Task: estimate the r2SCAN+rVV10 result for a neutral vacant Li site (Vac_Li) (6-fold site) in Li2MnTeO6 (C2) (30-atom cell).
Answer: net spin magnetization integrated over the cell 8 μB and maximum local spin moment 2.552 μB